DFT results

Li₂BeSnSe₄ [No. 82], at 0.5 GPa | DFT-PBEsol | volume 22.5 Å³/atom